Simulation summary

At the r²SCAN+U+rVV10 level, Sr3LaBi4Cu2O12 [No. 1] shows a density of states at the Fermi level of 0.098 per eV per atom.
At the r²SCAN+U level, Rb4CoSi2O7 [No. 2] shows a magnetisation μ0M of 0.13 T.
According to DFT-r2SCAN, TaV3Ru4 [No. 166] has a density of states at the Fermi level of 0.80 per eV per atom.
At the DFT-r2SCAN level, NbMo3Ga2C2 [No. 156] shows a bare Drude plasma energy of 4.62 eV, a minimum unscreened plasma energy over polarizations of 2.50 eV, a first (lowest) plasmon energy of 22.22 eV, a percentage of solar radiation absorbed by an opaque slab of 43 %, a visible light transmittance of a 10 nm film of 29 % and a spectral width of the hyperbolic regime of 0.00 eV.
According to DFT-HSE06, Na2Tm2B2TeO10 [P21/c] (remark: 4f levels left out) has a calculated min. direct gap of 5.12 eV, a calculated fundamental gap including spin–orbit effects of 5.08 eV and a calculated Eg^dir (with SOC) of 5.12 eV.
At the r²SCAN+U level, CaCrO2I [C2/m] shows an electron effective mass of 1.90 mₑ.
At the DFT-r2SCAN level, Ti4Pt3Cu4 [Immm] shows a density of states at the Fermi level of 0.55 per eV per atom.
At the DFT-r2SCAN level, Sr2GdCu2IrO8 [No. 123] shows a density of states at the Fermi level with spin-orbit coupling of 0.35 per eV per atom.